Computed values

1. In₂O₃ (space group C2/m): DFT (r2SCAN) calculated band gap 1.51 eV [expt.: In2O3 (Ia-3): band gap = 2.8 eV (indirect)]